Formula  Symmetry  System  Functional  Result
RuAl2B6  R-3m, #166  -  DFT (LDA)  DOS within ~0.2 eV of EF 0.442 states/eV per atom
IrWO5  Amm2, #38  -  DFT-PBEsol  DOS within ~0.2 eV of EF 0.247 states/eV per atom
ordered Ta0.5Nb0.5C  P-6m2, #187  -  DFT-PBE  DOS within ~0.2 eV of EF 0.450 states/eV per atom; average band velocity magnitude at EF 5.915 10⁵ m/s
TcN  F-43m  -  vdW-DF2  DOS within ~0.2 eV of EF 0.645 states/eV per atom; average band velocity magnitude at EF 1.953 10⁵ m/s; ΔE relative to the NiAs-type structure -171.5 meV per atom
GaSnO2  R-3m, #166  pressure: 7.5 GPa  DFT-PBEsol  DOS within ~0.2 eV of EF 0.100 states/eV per atom
W3Ta  P2/m, #10  -  DFT-PBEsol  DOS within ~0.2 eV of EF 0.348 states/eV per atom; average band velocity magnitude at EF 7.792 10⁵ m/s
MnCoSeTe  P3m1, #156  -  AM05  DOS within ~0.2 eV of EF 0.845 states/eV per atom; average band velocity magnitude at EF 2.951 10⁵ m/s; spin polarization P close to the Fermi level -19.21 %; maximum local spin moment 3.312 μ_B
PtAgCuAl  Pmmm  at 3 GPa  DFT-PBE  DOS within ~0.2 eV of EF 0.366 states/eV per atom; average band velocity magnitude at EF 7.093 10⁵ m/s
NiAs-type PtBi  P63/mmc, #194  -  WC  DOS within ~0.2 eV of EF 0.483 states/eV per atom; average band velocity magnitude at EF 8.688 10⁵ m/s
HfRuP  P-62m, #189  under biaxial strain of -3% in the (11-20) plane  DFT-PBE  DOS within ~0.2 eV of EF 0.553 states/eV per atom
Fe3Sn  P63/mmc, #194  ISPIN = 1  DFT-PBEsol  DOS within ~0.2 eV of EF 2.943 states/eV per atom
AuO2  Cmcm  +3% biaxial strain in the (001) plane  DFT (LDA)  DOS within ~0.2 eV of EF 0.746 states/eV per atom
RhCuAl4  Cmmm, #65  pressure: 15 GPa  PW91  DOS within ~0.2 eV of EF 0.378 states/eV per atom
Ag2PdSn  Pm, #6  -  DFT-r2SCAN  DOS within ~0.2 eV of EF 0.336 states/eV per atom
gamma-TiCu  P4/nmm  -  DFT (LDA)  DOS within ~0.2 eV of EF 0.582 states/eV per atom; average band velocity magnitude at EF 3.961 10⁵ m/s
Ni3GeO4  Cm, #8  -  rev-vdW-DF2  DOS within ~0.2 eV of EF 0.449 states/eV per atom; spin polarization P close to the Fermi level -25.06 %; maximum local spin moment 1.426 μ_B